Computed values

compound; symmetry; case; method; remark; result
orthorhombic C2Ga2Nb5Ti; Amm2; keeping the Zr5TiGa2C2 lattice; DFT-PBEsol; -; "density of states within about 0.2 eV of the Fermi level 0.549 states/eV per atom; shear modulus (Hill average) 61.87 GPa; Young's modulus (Hill average) 144.7 GPa; Poisson's ratio (Hill average) 0.169; longitudinal speed of sound in a polycrystal 4.820 km/s; transverse speed of sound in a polycrystal 3.041 km/s"
tetragonal In4LiY5; P4/mmm; +0.8% [100] uniaxial strain; DFT-PBEsol; -; "density of states within about 0.2 eV of the Fermi level 0.686 states/eV per atom; energy relative to the unstrained cell 0.176 meV/atom; uniaxial stress, positive in tension 0.294 GPa"
tetragonal Pd2Ti; I4/mmm; uniaxial strain ∥ [100]: +3%, transverse dimensions constant; DFT (LDA); -; "density of states within about 0.2 eV of the Fermi level 0.705 states/eV per atom; mean Fermi velocity 3.194 10⁵ m/s"
Ti2MoGe6; C222; on the lattice of V2MoGe6; DFT (r2SCAN); -; "density of states within about 0.2 eV of the Fermi level 0.289 states/eV per atom; shear modulus (Hill average) 131.0 GPa; Young's modulus (Hill average) 316.3 GPa; Poisson's ratio (Hill average) 0.207; longitudinal speed of sound in a polycrystal 6.699 km/s; transverse speed of sound in a polycrystal 4.072 km/s"
tetragonal Te2Zr3; I4/mmm; (001) biaxial strain, ε = -3%; rev-vdW-DF2; -; "density of states within about 0.2 eV of the Fermi level 0.604 states/eV per atom; energy relative to the unstrained cell 27.27 meV/atom; mean in-plane stress, positive in tension -5.936 GPa"
tetragonal Al4Ti; I4/m; -; DFT (LDA); -; density of states within about 0.2 eV of the Fermi level 0.633 states/eV per atom
MgTaO3; Cmcm; -; mTASK; -; density of states within about 0.2 eV of the Fermi level 0.128 states/eV per atom
rhombohedral C3Ge3Si4; R3m; -; GFN1-xTB (tight binding); -; density of states within about 0.2 eV of the Fermi level 0.110 states/eV per atom
tetragonal FePd6Sb; P4/mmm; -; DFT (r2SCAN); -; "density of states within about 0.2 eV of the Fermi level 0.530 states/eV per atom; spin polarisation near the Fermi level -45.59 %; largest spin moment on one atom 3.582 μB"
cubic PdZn7; Fm-3m; -; TPSS; -; density of states within about 0.2 eV of the Fermi level 0.244 states/eV per atom
tetragonal CoNiRu4Ta2; P4/mmm; -3% [001] uniaxial strain; hybrid DFT (HSE06); -; density of states within about 0.2 eV of the Fermi level 0.620 states/eV per atom
tetragonal AlIr3; I4/mcm; -; DFT (r2SCAN); -; density of states within about 0.2 eV of the Fermi level 0.684 states/eV per atom
Hf4CuAl; P4/mmm; on the lattice of Ti4CuAl; DFT-PBEsol; -; density of states within about 0.2 eV of the Fermi level 0.594 states/eV per atom
rhombohedral ordered Ge1.5Si0.5C3; R3m; -; rev-vdW-DF2; -; density of states within about 0.2 eV of the Fermi level 0.140 states/eV per atom
hexagonal GeMnRu; P6_3/mmc; keeping the MnCoGe lattice; DFT (LDA); -; "density of states within about 0.2 eV of the Fermi level 0.553 states/eV per atom; spin polarisation near the Fermi level -10.10 %; largest spin moment on one atom 2.135 μB; magnetocrystalline anisotropy (positive for an easy axis) -0.001 meV/atom; magnetocrystalline anisotropy per volume (positive for an easy axis) -0.019 MJ/m³; orbital moment of the most magnetic element 0.018 μB"
cubic PtV3; Pm-3m; -; rMS-RPBEl; -; "density of states within about 0.2 eV of the Fermi level 1.532 states/eV per atom; mean Fermi velocity 2.775 10⁵ m/s"
orthorhombic Mo2NbSi2V3; Pmm2; +1.5% [010] uniaxial strain; OFR2; -; density of states within about 0.2 eV of the Fermi level 0.656 states/eV per atom
Re4Fe2PtNi3; P4mm; -; DFT-PBEsol; -; "density of states within about 0.2 eV of the Fermi level 1.028 states/eV per atom; spin polarisation near the Fermi level 9.38 %; largest spin moment on one atom 2.001 μB"
orthorhombic C2Nb2Zr; Immm; -; hybrid DFT (HSE06); -; density of states within about 0.2 eV of the Fermi level 0.241 states/eV per atom
rhombohedral CoLa2MgO6; R-3; -0.8% [0001] uniaxial strain; PBEsol+SOC; -; "density of states within about 0.2 eV of the Fermi level 0.556 states/eV per atom; largest spin moment on one atom 0.743 μB; largest orbital moment on one atom, in size 0.070 μB"
tetragonal Co4P3Sr; P4/mmm; keeping the SrRh4P3 lattice; rSCAN; -; density of states within about 0.2 eV of the Fermi level 0.755 states/eV per atom
cubic Mo7Ni; Im-3m; -; hybrid DFT (HSE06); -; density of states within about 0.2 eV of the Fermi level 0.601 states/eV per atom
orthorhombic CaMn2O3; Cmmm; -; DFT (LDA); -; "density of states within about 0.2 eV of the Fermi level 0.442 states/eV per atom; spin polarisation near the Fermi level -36.31 %; largest spin moment on one atom 3.611 μB"
orthorhombic Si3Y; Cmcm; at 2 GPa; DFT-PBEsol; -; "density of states within about 0.2 eV of the Fermi level 0.316 states/eV per atom; shear modulus (Hill average) 67.22 GPa; Young's modulus (Hill average) 165.8 GPa; Poisson's ratio (Hill average) 0.233; longitudinal speed of sound in a polycrystal 6.962 km/s; transverse speed of sound in a polycrystal 4.106 km/s"
monoclinic Se3V2; C2/m; uniaxial strain ∥ [010]: +1.6%, transverse dimensions constant; rVV10; doubtful: the average over energy may be far from the value at the Fermi level itself, and can even change the other way; density of states within about 0.2 eV of the Fermi level 0.489 states/eV per atom
tetragonal BaCa3Sr2; P4/mmm; (100) biaxial strain, ε = +2%; r2SCAN+D3(BJ); -; "density of states within about 0.2 eV of the Fermi level 1.477 states/eV per atom; energy relative to the unstrained cell 0.328 meV/atom; mean in-plane stress, positive in tension 0.042 GPa"
orthorhombic Cu5Ni3; Cmmm; -; MS-B86bl; -; density of states within about 0.2 eV of the Fermi level 0.891 states/eV per atom
orthorhombic Hf2IrMn3Ti2; Pmmm; (100) biaxial strain, ε = +1.6%; BEEF-vdW; -; "density of states within about 0.2 eV of the Fermi level 0.767 states/eV per atom; spin polarisation near the Fermi level -51.88 %; largest spin moment on one atom 0.630 μB"
trigonal Al2As3In2N; P3m1; -; hybrid DFT (HSE06); -; density of states within about 0.2 eV of the Fermi level 0.048 states/eV per atom
tetragonal Fe2GaU2; P4/mbm; -; rMS-RPBEl; -; density of states within about 0.2 eV of the Fermi level 1.142 states/eV per atom
tetragonal Al3CoNi3Pt; P4mm; -; WC; -; density of states within about 0.2 eV of the Fermi level 0.616 states/eV per atom
tetragonal Cu2O5Ru; I4mm; -2.4% biaxial strain in (001), no Poisson relaxation; DFT (LDA); -; density of states within about 0.2 eV of the Fermi level 0.216 states/eV per atom